According to DFT-PBEsol, HfO₂, polar orthorhombic phase (Pca21) (in-plane cell vectors of the polar phase's (001) plane scaled by 0% biaxial strain, own orientation of lowest energy) (remark: not checked against measurements) has a shortest pseudocubic lattice parameter of 5.018 Å, an intermediate axis length of the pseudocubic unit cell of 5.041 Å and a largest of the three pseudocubic cell lengths of 5.228 Å.
According to scalar-relativistic r2SCAN, the isolated neutral Ga–W diatomic system (unrestricted formalism, lowest electronic state obtained) has a ⟨S²⟩ at 2.4 Å of 8.77.
At the harmonic transition-state theory on rev-vdW-DF2 level, C₂H₅* → CH₃CH* + H* on Al/Co-terminated CoAl(110) (remark: this method missed its lab check on barriers) shows a log10 of the forward rate constant in s⁻¹ at 200 °C of 11.0, a log10 of the forward rate constant in s⁻¹ at 300 °C of 11.4, a log10 of the forward rate constant in s⁻¹ at 400 °C of 11.6 and a 300 °C reverse rate constant per site at unit coverages, log10(k/s⁻¹) of 5.6.
At the HSE06 on r2SCAN geometries level, an In atom (neighbours O at 2.11, 2.14, 2.14, 2.20 and 2.22 Å; nearest metal Zn at 2.99 Å; 5.42 Å from the defect) at an O vacancy (charge +1; the missing O was bonded to 1 In, 1 Ga and 2 Zn; nearest metals Zn at 1.9 Å, Ga at 2.0 Å, In at 2.5 Å, Zn at 2.9 Å and Ga at 3.7 Å) in amorphous InGaZnO₄ generated with a cooling rate of 3 K/ps (remark: a learned potential made the glass; this form is never the stable one in HSE06) shows an integrated s spin density within the atom's PAW sphere of 0.003 electrons, a l = 1 projected spin population in the atom's PAW augmentation sphere of 0.001 electrons and a d-orbital spin population in the atom's PAW sphere of 0.001 electrons.
At the DFT-PBEsol level, Al-substituted wurtzite Ga₀.₇₅Sc₀.₂₅N (8.33% cation-site substitution) (zero external stress, random alloy modelled by one Ga₃₂Sc₁₂Al₄N₄₈ SQS, no domain walls) (remark: not checked against measurements) shows a stiffness tensor element c11 of 289 GPa, a stiffness tensor element c12 of 137 GPa, a stiffness tensor element c13 of 117 GPa, a stiffness tensor element c33 of 252 GPa and a stiffness tensor element c44 of 78 GPa.
At the DFT-HSE06 level, the C–Ge complex (C_O–Ge_Si) in alpha-quartz silicon dioxide [P3₂21, #154] (charge -1, spin 1/2, about C1 symmetry, nucleus: O with 2 Si at 1.60 to 1.65 Å, 2.81 Å from the atom with the most spin) shows a local p-channel spin population (PAW-sphere projection) of 0.022 electrons.
According to harmonic transition-state theory on r2SCAN+rVV10//rev-vdW-DF2, the splitting of adsorbed H₂ into 2 adsorbed hydrogen atoms on the molybdenum (110) surface carrying 2.7 CH₂CHCH₂ species per square nanometer (supercell area of 1.12 nm²) (remark: the same calculation in rev-vdW-DF2 missed its lab check on clean surfaces' barriers) has a log10 of the forward rate constant in s⁻¹ at 200 °C of 13.0, a log10 of the forward rate constant in s⁻¹ at 300 °C of 13.1, a log10 of the forward rate constant in s⁻¹ at 400 °C of 13.1, a 300 °C reverse rate constant per site at unit coverages, log10(k/s⁻¹) of 3.8 and a log10 of the probability of reaction per impinging gas molecule at 300 °C, provided the layer does not block it of 0.0.
At the r2SCAN+rVV10 level, Fe adatom on a free-standing 1T-HfSe₂ monolayer containing a single top-layer Se vacancy (remark: not checked against measurements; assumes that the spin changes freely) shows a penetration barrier from above, relative to the landing site of 0.81 eV and a through-layer migration barrier for an atom landing on the lower face, relative to its landing site of 1.13 eV.
At the DFT-r2SCAN level, an In atom (neighbours O at 2.10, 2.19, 2.22, 2.27 and 2.28 Å; H at 1.89 Å; nearest metal In at 3.24 Å; 1.89 Å from the defect) at an O vacancy holding two H (charge 0; as two H on metals; the missing O was bonded to 2 In and 2 Zn; nearest metals In at 2.2 Å, In at 2.2 Å, Zn at 2.6 Å, Zn at 3.1 Å and In at 3.7 Å) in amorphous indium gallium zinc oxide with an atomic ratio of In:Ga:Zn = 2:1:2 (remark: such values missed their lab check, which had only other elements; a learned potential made the glass; the sign means little, as η is near 1) shows a quadrupole coupling constant C_Q of ¹¹⁵In of -113 MHz and an electric field gradient asymmetry parameter of 0.97.
According to r2SCAN on r2SCAN+rVV10 geometries, a Cl atom (in Cl3MoO; bonded to Mo, and to Al and Ru of the surface) of reacted MoOCl4 (split into Cl3MoO (on Al and Ru) and Cl (on Al and Ru)) on clean RuAl(110) surface (coverage = 1.00/nm2) (remark: other products may be lower) has a ground-state Bader charge of Cl of -0.67 e, a Bader charge of Cl with the core hole (hole charge included) of -0.11 e and a core-hole-induced increase in the adsorbate's Bader electron count (overestimates CT) of 0.57.
At the DFT-r2SCAN level, Pca2_1 HfO₂:Y with 6.25% Y on the cation sublattice and 1.56% compensating plus 1.56% uncompensated V_O on the O sublattice (zero external stress, random alloy modelled by one Hf₃₀Y₂O₆₂ SQS) (remark: not checked against measurements) shows a direction-averaged clamped-strain static permittivity of 21.8, a tr(ε_∞)/3 of 4.82, a long-axis (a) static dielectric constant, strain-clamped of 19.1, a static dielectric tensor component ε_22 at constant strain of 23.3 and a static dielectric constant parallel to the polarization axis c at constant strain of 22.8.
According to DFT (LDA), monoclinic (P21/c) HfO₂ with Al on 12.5% and Ge on 6.25% of cation sites and compensating vacancies on 3.12% of O sites (zero external stress, random alloy modelled by one Hf₂₆Al₄Ge₂O₆₂ SQS) (remark: not checked against measurements; the polar phase is strongly distorted) has an energy above the polar orthorhombic phase (Pca2_1) of -67.3 meV per formula unit.
At the rev-vdW-DF2 level, SiH4 adsorbed on Ru(0001) precovered with 11.8 Si per nm² (1.02 nm² cell) (remark: this method missed its lab check on clean surfaces; an adsorbed state may be short-lived; the layer has a lower arrangement that the search missed) shows an E_ad (negative = bound) of -0.24 eV.
According to CCSD(T)//ωB97X-D3(BJ), the gas-phase dissociative ionization e⁻ + NbO(OMe) → Nb(OMe)⁺ + O + 2 e⁻ (remark: not checked against measurements; some of this molecule's thresholds have a large triples correction) has a 0 K thermochemical limit for the reaction of 13.70 eV.
At the DFT-r2SCAN level, the Al–C complex (Al_Si–Cᵢ) in silicon-I (charge -1, Cs symmetry, local vibrational mode: the 3rd highest of 3, mostly of atoms other than the defect's C) shows a mode frequency (harmonic) of 541 cm^-1 and a harmonic frequency calculated in the 64-atom host supercell with one k-point of 539 cm^-1.
According to harmonic transition-state theory on r2SCAN+rVV10//rev-vdW-DF2, the elementary step SiH₂OCH(CH₂N(CH₃)₂)(CH₃)* → dmap* + SiH₂* on NiSi(111) with Ni/Si termination (dmap: 1-dimethylamino-2-propoxide) (remark: the same calculation in rev-vdW-DF2 missed its lab check on barriers) has a log10 of the forward rate constant in s⁻¹ at 200 °C of 11.5, a log10 of the forward rate constant in s⁻¹ at 300 °C of 11.7, a log10 of the forward rate constant in s⁻¹ at 400 °C of 11.9 and a 300 °C reverse rate constant per site at unit coverages, log10(k/s⁻¹) of 6.5.
At the B3LYP-D4/C-PCM level, the aqueous cleavage of the Si-H bond of Si(BH3⁻)(SiH3)(OH)-H (a cluster model of silicon with boron) by F⁻ (associative pathway, 3 additional explicit waters, etchant concentration 1 mol/L) (remark: this method missed its lab check; continuum solvation is poor at so high a charge) shows a free energy rise between the two structures that determine the ωB97M-V barrier (25 °C) of 120.8 kJ mol⁻¹.
At the r2SCAN-D4/SMD//B3LYP-D4 level, the aqueous cleavage of the Si-O bond of Si(OSi(OH)3)F2-OSi(OH)3 (a cluster model of SiO2) by F⁻ (associative pathway, 3 additional explicit waters, etchant concentration 1 mol/L) (remark: this method missed its lab check) shows a complexation free energy at 25 °C (reactant complex minus separated reactants) of -20.4 kJ mol⁻¹, a Gibbs free energy of the first transition state (Si-F bond formation) relative to the separated reactants at 25 °C of -7.3 kJ mol⁻¹, a ΔG for forming the first intermediate, an adduct, from the separate reactants at 25 °C of -23.0 kJ mol⁻¹, a G_rel(TS2) at 25 °C (Si–O bond making, isolated reactants = 0) of 8.0 kJ mol⁻¹, a Gibbs free energy change from the separated reactants to the second intermediate, an adduct, at 25 °C of -0.2 kJ mol⁻¹ and a Gibbs free energy of TS3 (2 H transfers) relative to the separated reactants at 25 °C of 20.5 kJ mol⁻¹.
According to rev-vdW-DF2, the reaction Ta((CH3)3CNH)(NH)* → Ta((CH3)3CNH2)N* on N-terminated ε-TaN(10-11) has a transition-state N–H bond length for the bond being broken of 1.31 Å, a r(N···H) of the newly forming bond in the transition structure of 1.37 Å, a magnitude of the imaginary frequency at the transition state in the rigid-slab approximation of 1447 cm^-1, a net adsorbate charge at the transition state from Bader analysis of 0.03 e and a ZPE(TS) − ZPE(reactant state) of -0.11 eV.
At the HSE06 on r2SCAN geometries level, an O atom (bonded to 4 Zn; 2.85 Å from the defect) at an O vacancy holding two H (charge 0; as two H on metals; the missing O was bonded to 2 Ga and 1 Zn; nearest metals Ga at 1.7 Å, Zn at 1.9 Å, Ga at 2.9 Å, Zn at 3.4 Å and Zn at 3.6 Å) in non-crystalline Ga-Zn oxide of metal composition Ga:Zn = 1:5 (remark: such values missed their lab check; a learned potential made the glass; includes a lasting rearrangement of the glass) shows a C_Q(¹⁷O) of 1.78 MHz.
According to r2SCAN + Kubo-Greenwood on PBEsol geometries, Al randomly substituted for Ir in Al1 Ir1 [Pm3̄m, #221] (2.8 defects per 100 lattice sites, i.e. 6% of the Ir sublattice, static lattice, directionally averaged) (remark: not checked against measurements; over 15% unsure, as the sampled cells differ; the extrapolation to zero broadening is over 20% unsure; spin-orbit coupling, which is left out, would probably raise it) has a residual resistivity ρ_0 of 46.9 μΩ-cm and a residual resistivity per unit defect concentration of 17 μΩ cm per % of sites.
At the DFT-HSE06 level, interstitial Co in α-Al2O3 [R-3c] (net spin 2 μB at charge +3 and 3 μB at charge +2, in a metastable form at charge +3) (remark: a lower electronic state was found; such energies were too low in their lab check) shows a vertical optical emission energy, conduction band to defect, charge +3 before capture of 5.63 eV and an E_opt (vertical), hole photoionization to the valence band from charge +3 of 2.49 eV.
According to r2SCAN-D4//ωB97X-D3(BJ), gaseous HfF2 (name: hafnium difluoride) (remark: not checked against measurements) has a first VDE of the corresponding monoanion of 1.14 eV.
At the DFT (LDA) level, anatase TiO2 with 3 Sc for Ti and 1 interstitial Sc in 12 formula units (lowest arrangement found, stress-free, space group P1) (remark: not checked against measurements) shows a calculated energy gap of 2.44 eV.
According to RPBE//rev-vdW-DF2, ScCl₃* → ScCl₂* + Cl* on Al/Sc-terminated Al₃Sc(111) (remark: this method puts whole depositions too far uphill) has a ΔE of reaction with adsorbates at infinite separation of 0.68 eV.
According to DFT-r2SCAN, a Si dangling bond (backed by three Si) near the interface of HfO2 on Si(001) (0.7 Å into the Si from interface 2, the lower (001) face of Si against HfO2, total charge 0, reaction: Si• + NH3 → Si-NH2 + H) (remark: one path at one site in one model; the released atom ends up bonded, not free; more than one step, with one saddle converged; only H's modes are counted; not checked against measurements) has a ΔE_ZPE‡ (forward, H) of -0.224 eV, a zero-point energy contribution to the forward reaction barrier for deuterium of -0.159 eV, a ZPE correction to the reverse activation energy (H) of -0.048 eV, a ZPVE correction to the reverse reaction barrier with D of -0.034 eV, a ZPE correction to the reaction energy (H) of -0.176 eV and a difference in zero-point energy between products and reactants, with deuterium of -0.124 eV.
At the ωB97M-V/SMD//B3LYP-D4 level, the second transition state in the aqueous cleavage of the Si-Br bond of Si(SiH3)3-Br (a cluster model of silicon after a halogen's etch) by water (helped by HF) (3 further explicit waters, etchant at 1 mol/L, associative path; at this point: Si-Br breaks and 2 H transfers) shows a Wiberg bond order between the central Si and the leaving Br of 0.19, a net atomic charge of the silicon centre from intrinsic atomic orbitals of 0.37 e and an intrinsic atomic orbital (IAO) charge of the departing bromine of -0.68 e.
At the rev-vdW-DF2//r2SCAN+rVV10 level, the reaction N2H4(g) → N2H3* + H* (dissociative adsorption; N2H3 goes to the Ga adatom and H to the N rest atom) at an adatom and the nearest rest atom (bare Ga and bare N) on clean (2×2)-reconstructed GaN(0001̄) with gallium adatoms (1.05 nm² supercell) (remark: not checked against measurements) shows an adsorption energy of the reactant before it reacts (negative values mean binding) of -1.62 eV and a reaction energy relative to the separated reactants of -2.60 eV.
According to r2SCAN+rVV10, SiMe3(NMe2) adsorbed on hydroxylated hexagonal La2O3(0001), with 10.0 OH per nm² (molecular adsorbate, areal density 0.83 nm⁻²) (remark: not checked against measurements; one of several forms of this termination; the surface is metastable, as it has a lower form) has an energy of adsorption, negative when adsorption is favorable of -0.79 eV.
At the CCSD(T)//ωB97X-D3(BJ) level, the gas-phase ligand exchange HfI4 + Si2H6 → HfHI3 + SiH3SiH2I (remark: not checked against measurements) shows a ΔH of reaction at 298 K of 116.9 kJ mol⁻¹.
At the r2SCAN molecular dynamics level, the recoil ejection of W from the surface of bare W(110) (kick along the outward normal to the W atom, which has 10 W-W bonds to the surface and is outermost, 0.85 nm² cell at 0 K) (remark: not checked against measurements; the free atom's calculated spin isn't the real one's) shows an estimated residual outward kinetic energy of W after escape, for a recoil energy of 11.18 eV of 0.52 eV and an estimated residual outward kinetic energy of W after escape, for a recoil energy of 14.48 eV of 3.88 eV.
At the DFT (LDA) level, a 0°-aligned WSe₂ bilayer undergoing interlayer slip from AbA-BcB to AbA-CaC stacking (in-plane lattice strained -1% along both axes, site letters run upward, cations lowercase and anions uppercase) (remark: not checked against measurements) shows an a (fixed at the monolayer value for the given strain) of 3.220 Å, a shift in the vacuum electrostatic potential step, Δ(V_above − V_below) of 123.1 mV, a switchable out-of-plane polarization P_2D (half the absolute change in dipole per area) of 0.545 pC/m, a sliding barrier ΔE of 17.64 meV per unit cell, an activation energy per unit area for layer sliding of 1.965 meV/Å^2 and a peak shear stress between the layers of 541 MPa.